Simulation summary

We ran HISS on a germanium vacancy close to the interface between SiO2 and Si0.75Ge0.25(110) strained to the Si lattice constant (2.9 Å into Si0.75Ge0.25 from interface no. 1, site having 1 Ge and 3 Si atoms as bonding partners) (remark: one site in one model; not converged with the cell's size; the same calculation in HSE06 missed its lab check) and found that its transition level above valence band of Si0.75Ge0.25 (0/-1) is 0.69 eV.
We ran HSE on polar orthorhombic (Pca21) HfO2 with Sr on 6.25% of the cation sites and Mo on 6.25% of the cation sites (at zero stress, single quasirandom Hf28Sr2Mo2O64 supercell without domain walls, tensor axes: 1 long axis, 3 along P (P = 0 in fluorite)) (remark: not checked against measurements) and found that its elastic constant C44 is 77 GPa, its elastic constant C55 is 51 GPa and its elastic constant C66 is 93 GPa.